HgCd2F6 (P3112), (2-1-14) surface / r²SCAN+rVV10 / surface energy 0.8 J/m2
YCu16Zn7AlSi7Te32 (Cm), (001) surface / r2SCAN (remark: may be polar) / surface energy 0.4 J/m2
Cu28 O4 Si1 (P-43m), (111) surface plane / r2SCAN / surface energy 1.4 J/m2
Ag1 Ga1 Mg1 Se3 (Cm), (31-1) surface plane / r²SCAN+rVV10 / surface energy 0.5 J/m2
B11 Ba4 F1 O20 (Cmc2$_{1}$), (100) surface plane / r2SCAN / surface energy 0.6 J/m2
Ag3 Bi1 Na9 Nb3 O16 (R3m), (02-21) surface plane / r2SCAN (remark: may be polar) / surface energy 0.4 J/m2
Cd2RuCl6 (C2/m), (10-1) surface / r²SCAN+rVV10 / surface energy 0.2 J/m2
Cd1 F4 I2 Si1 (I-4), (100) surface plane / r2SCAN / surface energy 0.3 J/m2
Mo3 N5 (Cmcm), (012) surface plane / r²SCAN+rVV10 / surface energy 1.1 J/m2
Cs2ThCl4F2 (C2/m), (110) surface / r²SCAN+rVV10 / surface energy 0.2 J/m2
N5 Nb3 Ta1 (Cm), (301) surface plane / PBEsol / surface energy 1.5 J/m2
Ca1 Ge3 Pd1 (Pm-3n), (210) surface plane / r2SCAN / surface energy 0.7 J/m2